Computed values

DFT (r2SCAN) predicts that zirconium titanium germanide (Zr2Ti2Ge3) [C2/m, #12] has an E_form of -0.43 eV per atom.
PBEsol+U predicts that barium nickel tungsten oxide (Ba2NiWO6) [Fm-3m, #225] has a net magnetization of 0.20 μ_B/atom.
vdW-DF2 gives Sc2SSe2 [R3m] a volume per atom of 25.4 A^3/atom.
MACE-MPA-0 (machine-learned potential) predicts that strontium magnesium oxide (SrMgO2) [Cmcm, #63] has a volume per atom of 14.4 A^3/atom.
DFT (LDA) gives C4H4N8 [P2_1/c, #14] (remark: doubtful) an orientationally averaged effective hole mass (harmonic average) of 3.551 m_e.
DFT (LDA) gives intermetallic Pt3Al [Pm-3m, #221] (biaxially strained by +2% in the (111) plane) a N(E) within ~0.2 eV of EF of 0.686 states/eV per atom and a ⟨vF⟩ of 3.814 10⁵ m/s.
PET-OMat-S (machine-learned potential) gives WPdNi2Ge2 [P4mm] an E_form of -0.11 eV per atom.
PET-OMat-S (machine-learned potential) gives Pd2Pt2Al [I4/mmm] a GH of 67.00 GPa, a Hill Young's modulus EH of 179.8 GPa, a stiffness matrix element C11 of 275.8 GPa, a stiffness matrix element C12 of 129.4 GPa, a stiffness matrix element C13 of 163.4 GPa and a stiffness matrix element C33 of 238.3 GPa.
mBEEF predicts that sodium palladium nickel oxide (Na2PdNiO4) [P2/m, #10] (all spins aligned parallel) has a N(E) within ~0.4 eV of EF of 0.234 states/eV per atom, an electron spin polarization in an energy window around EF of 23.98 % and a largest local magnetic moment (spin contribution) of 1.614 Bohr magnetons.
hybrid DFT (HSE06) predicts that CaTiNb2O8 [I-4m2] (on the lattice of CaZrNb2O8) has an absorption edge at α = 10 μm⁻¹ of 4.008 eV, a reflectance R at λ = 589 nm of 13.51 %, a 589 nm refractive index of 2.162, an extinction coefficient κ (λ = 589 nm) of 0.000, a 193 nm refractive index of 2.537 and an extinction coefficient κ (λ = 193 nm) of 0.745.
r2SCAN50 predicts that InAl3As2Bi2 [P3m1, #156] has a calculated VBM–CBM gap of 1.21 eV.
SCAN predicts that intermetallic Ta5Pd2 [I4/mmm, #139] (remark: doubtful: it includes the strain energy of another functional's geometry) has an E_form of -0.23 eV per atom.